Calculated properties

1. monoclinic C2N4O4Te3 [C2/c, monoclinic], uniaxial strain ε = +3% along [100]: PBEsol+D3(BJ) computed Eg 0.76 eV